DFT results

BEEF-vdW predicts that a substitutional Pb impurity at the In site in Hf2Au2In (P4_2/mnm) (1 in 8) (remark: doubtful: it includes the strain energy of another functional's geometry) has a substitutional energy of 0.78 eV.
r2SCAN meta-GGA predicts that Zr substituting for Np (site 2 of 2) in Np (P4/nmm) (1 in 32) has a lattice parameter along the a axis of 4.581 Å, a c-axis lattice parameter of 3.485 Å, an avg. dopant–NN distance (4 neighbors) of 2.796 Å and a relative variation of the volume per atom of 0.744 %.
r²SCAN+D3(BJ) gives neutral Ge on the I site (site 1 of 2) in Sr4GeTeI2 (P2/m) (32-atom cell) (remark: doubtful: the moment doesn't fit the electron count, so bands are partly filled on this k-mesh) a calculated maximum gap around the Fermi energy of 0.359 eV and a calculated energy separation between the highest filled and lowest empty states of 0.000 eV.
r2SCAN meta-GGA predicts that a neutral In vacancy in InAl5Sb6 (Pm) (48-atom cell, from the pure elements) (remark: doubtful) has a ΔE_f of 2.75 eV.
HSE06 hybrid DFT gives a substitutional Hg impurity at the Au site (next to 1 Au, 1 In and 6 Sn) in Au2InSn3 (P-6m2) (1 in 12) (remark: doubtful: it includes the strain energy of another functional's geometry) a substitutional energy of 0.59 eV.
HISS gives the (10-10) surface plane of La2Pd3Zn6 (P-62m) (13.2 Å film) a WF of 3.55 eV.
LDA+U gives the (100) surface plane of Sr2CuGaO3S (P4/nmm) (9.6 Å film) (remark: doubtful: it includes the strain energy of another functional's geometry) a surface energy of 1.25 J/m².
PET-OMat-S+D3(BJ) (machine-learned potential) gives the (010) surface plane of BaCuBiTe3 (P2_1/m) (8.8 Å film) a surface energy of 0.48 J/m².